First-principles data

compound, space group, system, theory, remark, result
BaIrAs₂, Cmcm, -, PET-OMAD-S (machine-learned potential), -, lowest optical phonon frequency at Γ (imaginary shown as negative) 63.26 cm⁻¹
CaMgP₂Se₆, R3, "two-dimensional (2D) nanosheet, 4L", r2SCAN+D3(BJ), -, me* 0.47 m₀
Ir₂Ni₅Ga, Fmmm, "Al_{Ga}, 1 of 4 replaced", PBEsol, -, density of electronic states g(E) within roughly 0.4 eV on either side of the Fermi level 1.349 states/eV per atom
Y₃Ta₆ON₁₁, Cm, dopants on mutually distant sites, PBEsol, doubtful: the reference from which the result counts may be unsound, pair association energy (negative favors association) 1.039 eV